Simulation summary

Crystal; Symmetry; Theory; Calculated excess of the least direct gap over the band gap by DD-RSH-CAM [eV]
tetragonal Ge3Ru2; -; DD-RSH-CAM with spin-orbit coupling; 0.00
monoclinic O6Pb2SbY; C2/c, #15; DD-RSH-CAM with spin-orbit coupling; 0.00